Simulation summary

DFT (r2SCAN) run on Ca2 Ga1 Zn5 [Cmcm] finished: ρλ along the worst axis = 24.1 ×10⁻¹⁶ Ω m²
r2SCAN+rVV10 run on Ge1 La4 Sb2 Te1 [P2/m] finished: ρλ along the worst axis = 126 ×10⁻¹⁶ Ω m²